Ta4Mo3 (space group R-3m), (0001) surface, 19.6 Å film
functional: r2SCAN meta-GGA
work function: 3.7 eV

TiIrCuAl (space group F-43m, #216), neutral titanium antisite on the aluminum site (Ti(Al)), 32-atom supercell, referenced to the pure elements
functional: r2SCAN meta-GGA
defect formation energy: 0.5 eV